Calculated properties

DFT-HSE06 predicts that a (100)-oriented surface of orthorhombic Ca2SnS4 in Pbam, #55 (10.6 Å slab) has a mean distance to the nearest neighbour of 2.599 Å, a distance between the film's outermost nuclei of 10.31 Å and a shortest distance between two atoms of 2.426 Å. DFT-r2SCAN gives a (11-20)-oriented surface of rhombohedral zinc monoselenide (ZnSe) in R3m, #160 (8.0 Å slab) a mean distance to the nearest neighbour of 2.394 Å, a distance between the film's outermost nuclei of 6.406 Å and a shortest distance between two atoms of 2.371 Å.